## amorphous InGaZnO4 of low density (5.24 g/cm³), Ga atom (bonded to 4 O; 3.73 Å from the defect) at an O vacancy holding one H (charge -1; as H on metal; the missing O was bonded to 2 In and 2 Zn; nearest metals In at 1.5 Å, In at 2.1 Å, Zn at 2.5 Å, Zn at 2.6 Å and Ga at 3.9 Å)
DFT (r2SCAN) results
remark: such values missed their lab check; a learned potential made the glass; metals trap two of the electrons, and in HSE06 such forms are almost never as stable as charge +1
⁷¹Ga NMR quadrupolar coupling parameter C_Q: 14.1 MHz
quadrupolar asymmetry parameter η$_{Q}$: 0.31